First-principles data

DFT (PBEsol) predicts that KHoTi2O6 (space group Pmc21) (remark: 4f levels left out) has a computed energy gap of 2.65 eV.
r2SCAN+rVV10 gives NaGaGeSe4 (space group I-4) a computed energy gap of 2.35 eV.